{"compound": "Mg3Y3Cu2Ga", "space_group": "P-62m", "method": "r2SCAN", "remark": "doubtful", "density of states within about 0.2 eV of the Fermi level [states/eV per atom]": 0.617}
{"compound": "TiSn2TaS8", "space_group": "P2/m", "system": "2D slab, 2 ML", "method": "r2SCAN+D3(BJ)-ATM", "remark": "doubtful", "density of states within about 0.2 eV of the Fermi level [states/eV per atom]": 0.170}